{"compound": "La2Ni3PtSb4", "space_group": "P-4m2", "method": "DFT (r2SCAN)", "unscreened plasma frequency [eV]": 3.65, "Fermi-surface rms average of vF [×10⁵ m/s]": 5.40, "ρλ [×10⁻¹⁶ Ω m²]": 21.0, "lowest plasma frequency ωp [eV]": 3.05, "highest plasma frequency ωp in any direction [eV]": 3.92, "ρλ product along the best axis [×10⁻¹⁶ Ω m²]": 17.9}